PBE+D3 gives ZnAl in R-3m a V/N of 15.2 Å³ per atom.
GGA-PBEsol gives wurtzite magnesium telluride (under biaxial strain of +2% in the (11-20) plane) a lowest optical phonon frequency at Γ (imaginary shown as negative) of 37.18 cm-1 and a mean high-frequency relative permittivity of 5.583.
GGA-PBEsol gives cubic strontium fluoride (+1% biaxial (110) strain at constant perpendicular cell length) an average nearest-neighbor distance of 2.504 Å, a d_min(F–first shell) of 2.504 Å and a first-shell F bond distance (max.) of 2.515 Å.
DFT-LDA gives tetragonal ordered Hg0.75Zn0.25Te in P-4m2, #115 (under biaxial strain of -1.2% in the (001) plane) (remark: without LO-TO splitting) a highest-frequency Γ mode without LO–TO splitting of 182 cm-1.
GGA-PBEsol predicts that In2HfSiO7 in Cm (on the lattice of In2GeSiO7) has a theoretical bandgap energy of 2.68 eV.
PBE+D3 predicts that monoclinic GeSi2N4 in Pm, #6 (under biaxial strain of -1% in the (100) plane) has a theoretical bandgap energy of 4.04 eV.
GGA-PBEsol gives hexagonal silver(I) oxide in P-3m1, #164 (+4.5% biaxial (0001) strain at constant perpendicular cell length) a lowest optical phonon frequency at Γ (imaginary shown as negative) of 110.9 cm-1.
GGA-PBEsol predicts that tetragonal NaTlI2 in P4/mmm, #123 has a theoretical Eg (direct) of 2.323 eV.
GGA-PBE gives MgSnSeTe in P4/mmm (+1.5% uniaxial strain along [110], other dimensions held) an average nearest-neighbor distance of 2.988 Å, a d_min(Mg–first shell) of 2.988 Å and a first-shell Mg bond distance (max.) of 3.053 Å.
rev-vdW-DF2 gives orthorhombic Al3B5N8 in Amm2, #38 (pressurized to 2 GPa) (remark: doubtful) a directionally averaged hole effective mass (harmonic mean) of 1.109 m0.
r²SCAN gives CdCl2 in P42/mnm a me* of 0.33 m0.
Stillinger-Weber (force field) predicts that a sheet of WMoSe4 (-2.4% biaxial strain in its plane) has an E_strained − E_unstrained of 17.37 meV/atom and a mean normal membrane stress (tension positive) of -3.860 N/m.
GGA-PBEsol predicts that Hf3Se4Te2 in P-3m1 (remark: doubtful: it includes the strain energy of another functional's geometry) has an E_form of -1.15 eV/atom.
r²SCAN predicts that monoclinic NaCrO2 (sodium chromite) in C2/m, #12 (cell parameters taken from CuCrO2) has a net magnetic moment μ of 0.00 μB/atom.
PET-OMAD-S (machine-learned potential) predicts that GeSi5C5Sn in R3 (+2% biaxial strain in the (0001) plane) has a V/N of 13.0 Å³ per atom.
GGA-PBE predicts that monoclinic ordered CoNiGe0.5Si1.5 in Pm, #6 (under biaxial strain of -3% in the (001) plane) has a first-shell Ni bond distance (max.) of 2.895 Å and a lattice strain Δd/d0 of the (001) planes of 3.028 %.
GGA-PBEsol predicts that rhombohedral CdNiMn2Sb2 in R3m, #160 (under biaxial strain of -1% in the (10-10) plane) has a V/N of 19.8 Å³ per atom.
PBE+D3(BJ) predicts that hexagonal ReTi3S8 in P-6m2, #187 (cell parameters taken from Mo3ReS8) has an average nearest-neighbor distance of 2.385 Å and a ⟨d⟩ from the Ti site to its 6 NNs of 2.387 Å.
PBE+U predicts that tetragonal Co4EuC4 in P4_2/nmc, #137 has a net magnetic moment μ of 0.00 μB/atom.
PBE+D3(BJ) gives monoclinic In6Te3Se2S in Cm, #8 (+3.38% shear deformation between [010] and [001]) (remark: doubtful: the gap is so narrow that the bands may be crossed or inverted) a theoretical Eg (direct) of 0.040 eV.
SevenNet-l3i5 (machine-learned potential) predicts that orthorhombic Mg14SiBi in Amm2, #38 has an E_form of 0.03 eV/atom.
GGA-PBEsol gives tetragonal CuAl in P4/mmm, #123 (+2.25% biaxial (001) strain at constant perpendicular cell length) (remark: without LO-TO splitting) a highest-frequency Γ mode without LO–TO splitting of 236 cm-1.
SevenNet-0 (machine-learned potential) predicts that LaScAl2O6 in P-3m1 has a bulk modulus K of 158 GPa.
GGA-PBE predicts that InGaP2 in P3m1 (+1.6% biaxial strain in the (0001) plane, other dimensions held) has a lowest optical phonon frequency at Γ (imaginary shown as negative) of 62.47 cm-1.